Simulation summary

We ran PBEsol on HSE06 geometries on the V_{Ga}–V_{P} complex in zinc-blende GaP (charge -3, spin 1/2, about Cs symmetry, nucleus: Ga with 4 P at 2.35 to 2.37 Å, 3.98 Å from the atom with the most spin) and found that its Voronoi spin population of the atom is 0.025 electrons.
When gaseous WOCl3 (name: trichlorooxotungsten) is calculated with ωB97M-V//ωB97X-D3(BJ), the proportion of W 5d character in the extra electron's orbital in the optimised anion structure is 64 %, the proportion of Cl 3p character in the extra electron's orbital in the optimised anion structure is 20 %, the proportion of O 2p character in the extra electron's orbital in the optimised anion structure is 6 %, the proportion of W 6s character in the extra electron's orbital in the optimised anion structure is 6 %, the share of the attached electron's orbital in the relaxed anion not accounted for by the isolated atoms' occupied shells is 4 % and the root-mean-square (RMS) radius of the orbital occupied by the extra electron in the geometry-optimized anion is 1.7 Å.
We ran RPA@PBEsol//r2SCAN+rVV10 on SiCl4 on the clean diamond(100)-(2×1) surface with symmetric dimers (molecular adsorbate, areal density 0.99 nm⁻²) (remark: not checked against measurements; at best metastable, as a reacted form is lower in r2SCAN+rVV10) and found that its E_ads (negative for stable adsorption) is -0.30 eV.
We ran RPBE on rescaled r2SCAN geometries on a freestanding 2.33 nm (110) film of IrAl in Pm-3m, cubic (11 ML thick) (remark: this method missed its lab check on elements' work functions) and found that its work function is 4.91 eV.
When hydrogen loss from adsorbed CH2NCH2 (CH2NCH2* → CH2NCH* + H*) on the Mo/Si-terminated (110) slab of tetragonal MoSi2 is calculated with rev-vdW-DF2 (remark: not checked against measurements), the ΔrE for separately adsorbed species is 0.15 eV.
When the gas-phase reaction Si(CH3)3(OCH3) + cyclo[CH2SiH2CH2SiH2] → Si(CH3)3(CH2SiH2CH2SiH2OCH3) (second reactant: a molecular model of a carbosilane ring of two Si; surface modeled: a low-k organosilicate) is calculated with ωB97X-D3(BJ), the r(Si···O) in the product (cleaved bond) is 3.73 Å, the Mayer bond order (MBO) of the cleaved Si–O bond in the product is 0.00, the newly formed Si–C bond distance in the product is 1.88 Å, the MBO of the newly formed Si–C bond in the product is 1.03, the newly formed Si–O bond distance in the product is 1.65 Å and the MBO of the newly formed Si–O bond in the product is 1.08.
When one He atom on free-standing graphene with a six-atom hole (one ring) whose 6 rim atoms each carry one H is calculated with transition-state theory on RPBE-D3(0) on r2SCAN+rVV10 geometries (remark: not checked against measurements; rough, by a factor of ten or more; no tunnelling), the per-pore rate of crossing the membrane barrier as log₁₀(r/s⁻¹), from the free gas at 25 °C and 1 bar is 0.0 and the per-pore rate of crossing the membrane barrier as log₁₀(r/s⁻¹), from the free gas at 400 °C and 1 bar is 3.9.
We ran LAK on r2SCAN geometries on a Ga atom (bonded to 5 O; 3.95 Å from the defect) at interstitial H (charge +1; as a hydroxyl; nearest metals Zn at 2.4 Å, In at 2.6 Å, In at 2.6 Å, Ga at 2.9 Å and Ga at 3.0 Å) in amorphous In-Ga-Zn oxide (In:Ga:Zn = 1:2:1) (remark: such values missed their lab check; a learned potential made the glass) and found that its ⁷¹Ga C_Q is -29.0 MHz.